Computed values

- AlGaSnBi2 (P4_2/mmc): r²SCAN-L DOS near EF (about ±0.4 eV) 0.507 states/eV per atom
- Hf2Te (C2/m), +1% biaxial strain in the (001) plane: PET-OMat-S (machine-learned potential) mean atomic volume 24.5 Å^3/atom
- Cu2CoI4 (Fmm2), +1.5% biaxial strain in the (001) plane: PBEsol+DMFT calculated Eg 2.67 eV
- HgScAu (Cmcm): HISS DOS near EF (about ±0.4 eV) 0.400 states/eV per atom, total energy with respect to the P-62m structure -11.45 meV atom⁻¹
- niobium diarsenide (C2/m), -1% biaxial strain parallel to (100): SOGGA energy relative to the unstrained structure 3.252 meV atom⁻¹, average in-plane stress (σxx + σyy)/2 (tensile > 0) -2.701 GPa
- YLuH2O2S2 (Pm): SCAN mean atomic volume 14.9 Å^3/atom
- LuFeNO (P4/mmm), UUDD spin arrangement: HSE06 net magnetic moment μ 0.00 μB/atom
- HfZr2S4Se2 (P-3m1): HSE06+D3(BJ) calculated Eg^dir 2.040 eV, median optical transition energy 4.836 eV
- Sr2LuFeO6 (Fm-3m): TM (remark: not the ground state) net magnetic moment μ 0.30 μB/atom
- stannite Ag2ZnSiSe4 (I-42m): HSE06 unit cell dimension a 5.589 Å, c 12.50 Å, theoretical density 5.317 g/cm³, mean nearest-neighbour distance 2.409 Å, min. Ag–1NN distance 2.654 Å, distance from Ag to its farthest first-shell neighbor 2.654 Å
- Cs4Pb4I3Cl9 (Pm): M05-2X calculated Eg^dir 5.975 eV
- Sr2ZrO2Te2 (I4/mmm): r2SCAN mean atomic volume 23.4 Å^3/atom
- V2Ta3Nb2C7 (R3m), under uniaxial strain of +0.8% in the [0001] direction: PBEsol DOS near EF (about ±0.4 eV) 0.398 states/eV per atom, energy relative to the unstrained structure 0.914 meV atom⁻¹, longitudinal stress in uniaxial tension (+) or compression (−) 3.535 GPa
- TiVO4 (Pmmm): MACE-MPA-0 (machine-learned potential) VRH shear modulus G 78.68 GPa, isotropic Young's modulus in the Voigt–Reuss–Hill (VRH) scheme 207.6 GPa, highest Gamma-point phonon wavenumber of the calculated cell 731.2 cm^-1, total energy with respect to the I41md-ordered phase -0.745 meV atom⁻¹, νH 0.320, polycrystalline longitudinal sound velocity 8.334 km s⁻¹
- BiSbS4 (P-1): r²SCAN+D3(BJ) mean atomic volume 23.9 Å^3/atom
- NpSi (P2_1/m), +3% biaxial strain parallel to (100): PBEsol DOS near EF (about ±0.4 eV) 2.309 states/eV per atom, largest on-site spin moment 3.207 μB, energy relative to the unstrained structure 21.82 meV atom⁻¹, average in-plane stress (σxx + σyy)/2 (tensile > 0) 5.364 GPa